{"compound": "Li2SrAg2Sb2", "space_group": "R-3m", "method": "DFT-r2SCAN", "Drude plasma energy ħΩ_p [eV]": 1.24, "vF,rms [×10⁵ m/s]": 4.11, "λ × ρ0 [×10⁻¹⁶ Ω m²]": 144, "lowest plasma frequency ωp [eV]": 1.01, "largest intraband plasma frequency [eV]": 1.34, "resistivity–mean free path product along the best axis [×10⁻¹⁶ Ω m²]": 130}